First-principles data

With DFT-r2SCAN, we obtain for orthorhombic NRhSc3 [Cmcm, No. 63] (remark: elastically unstable) a stiffness matrix element C44 of -20.1 GPa, a stiffness matrix element C55 of 70.7 GPa and a stiffness matrix element C66 of 53.9 GPa.

With DFT-r2SCAN, we obtain for rhombohedral InNaSe2 [R-3m, No. 166] a stiffness matrix element C11 of 92.6 GPa, a stiffness matrix element C12 of 31.9 GPa, a stiffness matrix element C13 of 21.6 GPa, a stiffness matrix element C33 of 64.9 GPa, a stiffness matrix element C44 of 24.1 GPa and a stiffness matrix element C14 of 3.1 GPa.

Calculations on CsPrCdTe3 [Cmcm] with r²SCAN+rVV10 yield a stiffness matrix element C11 of 47.6 GPa, a stiffness matrix element C12 of 12.9 GPa, a stiffness matrix element C13 of 9.4 GPa, a stiffness matrix element C22 of 24.1 GPa, a stiffness matrix element C23 of 9.1 GPa and a stiffness matrix element C33 of 59.1 GPa.

Calculations on Ta4Pd3Te16 [C2/m] with r²SCAN+rVV10 yield a stiffness matrix element C46 of -10.8 GPa.

With DFT-r2SCAN, we obtain for Ba2Pt2In [C2/c] a stiffness matrix element C46 of 3.4 GPa.

Calculations on Ca3Cu4Si4 [Immm] with DFT-r2SCAN yield a stiffness matrix element C11 of 155 GPa, a stiffness matrix element C12 of 52.4 GPa, a stiffness matrix element C13 of 52.7 GPa, a stiffness matrix element C22 of 168 GPa, a stiffness matrix element C23 of 43.1 GPa and a stiffness matrix element C33 of 151 GPa.

With DFT-r2SCAN, we obtain for tetragonal CoLa2Ni3Sb4 [P-4m2, No. 115] a stiffness matrix element C11 of 153 GPa, a stiffness matrix element C12 of 69.1 GPa, a stiffness matrix element C13 of 76.1 GPa, a stiffness matrix element C33 of 158 GPa, a stiffness matrix element C44 of 53.4 GPa and a stiffness matrix element C66 of 51.4 GPa.

With DFT-r2SCAN, we obtain for triclinic Be8Na6O11 [P-1, No. 2] a stiffness matrix element C24 of 8.6 GPa, a stiffness matrix element C25 of 0.5 GPa, a stiffness matrix element C26 of -37.5 GPa, a stiffness matrix element C34 of 16.9 GPa, a stiffness matrix element C35 of 34.2 GPa and a stiffness matrix element C36 of 3.4 GPa.

Calculations on hexagonal Cl3MgRb [P63/mmc, No. 194] with r²SCAN+rVV10 yield a stiffness matrix element C11 of 52.0 GPa, a stiffness matrix element C12 of 16.5 GPa, a stiffness matrix element C13 of 15.3 GPa, a stiffness matrix element C33 of 64.1 GPa and a stiffness matrix element C44 of 13.9 GPa.

Calculations on triclinic AuBr6Cs [P-1, No. 2] with r²SCAN+rVV10 yield a stiffness matrix element C44 of 8.5 GPa, a stiffness matrix element C55 of 9.6 GPa, a stiffness matrix element C66 of 7.0 GPa, a stiffness matrix element C14 of 2.6 GPa, a stiffness matrix element C15 of -0.5 GPa and a stiffness matrix element C16 of -0.2 GPa.

Calculations on monoclinic Cu2Sc2Zn3 [C2/m, No. 12] with DFT-r2SCAN yield a stiffness matrix element C11 of 133 GPa, a stiffness matrix element C12 of 69.3 GPa, a stiffness matrix element C13 of 79.2 GPa, a stiffness matrix element C22 of 168 GPa, a stiffness matrix element C23 of 78.6 GPa and a stiffness matrix element C33 of 155 GPa.

With r²SCAN+rVV10, we obtain for orthorhombic Ba4BiI5 [Immm, No. 71] a stiffness matrix element C11 of 33.1 GPa, a stiffness matrix element C12 of 15.2 GPa, a stiffness matrix element C13 of 10.6 GPa, a stiffness matrix element C22 of 30.7 GPa, a stiffness matrix element C23 of 6.9 GPa and a stiffness matrix element C33 of 45.4 GPa.

With r²SCAN+rVV10, we obtain for triclinic C12H8AgN3O3S [P-1, No. 2] a stiffness matrix element C44 of 9.1 GPa, a stiffness matrix element C55 of 7.8 GPa, a stiffness matrix element C66 of 4.7 GPa, a stiffness matrix element C14 of 1.6 GPa, a stiffness matrix element C15 of 1.4 GPa and a stiffness matrix element C16 of 0.1 GPa.

With DFT-r2SCAN, we obtain for orthorhombic GeRhYb [Pnma, No. 62] a stiffness matrix element C11 of 178 GPa, a stiffness matrix element C12 of 68.6 GPa, a stiffness matrix element C13 of 80.6 GPa, a stiffness matrix element C22 of 169 GPa, a stiffness matrix element C23 of 109 GPa and a stiffness matrix element C33 of 155 GPa.

With DFT-r2SCAN, we obtain for tetragonal GaNb2Sb3 [P-4m2, No. 115] a stiffness matrix element C11 of 214 GPa, a stiffness matrix element C12 of 77.9 GPa, a stiffness matrix element C13 of 60.5 GPa, a stiffness matrix element C33 of 276 GPa, a stiffness matrix element C44 of 75.9 GPa and a stiffness matrix element C66 of 106 GPa.

With DFT-r2SCAN, we obtain for monoclinic AsGeW [C2/m, No. 12] a stiffness matrix element C46 of 14.7 GPa.